crystal  space group  system  method  remark  E_surf [J/m2]
SrZn3  C2/m  (100) surface, 15.2 Å film  PET-OMAD-S (machine-learned potential)  -  0.65
tetragonal intermetallic Sc₅ZrAu₄  P4/mmm, No. 123  (101)-oriented surface, slab thickness = 9.8 Å  SevenNet-l3i5 (machine-learned potential)  -  0.99
orthorhombic intermetallic IrCo₅Al₆  Cmmm, No. 65  (010)-oriented surface, slab thickness = 12.1 Å  HSE06  doubtful: it includes the strain energy of another functional's geometry  2.51
Mg4Zn3  P63/m  (10-11) surface, 7.7 Å film  PBEsol+D3(BJ)  doubtful: it includes the strain energy of another functional's geometry  1.23